First-principles data

With LDA, we obtain for Ti2Ni2GeSi(010) surface in P21/m (slab thickness = 7.3 Å) a calculated band gap of 0.00 eV.